We ran BEEF-vdW on a platinum-for-gold substitution (Pt_Au) (next to 5 Au, 4 Ca and 1 Sc) in CaScAu4 (P4/mmm, no. 123) (1-in-16 replacement) and found that its energy of substitution is 0.0 eV.

When Si substituting for Ge in Ti5GeSb2 (C2/c) (1 in 4) is calculated with DFT-r2SCAN, the energy of substitution is -0.3 eV.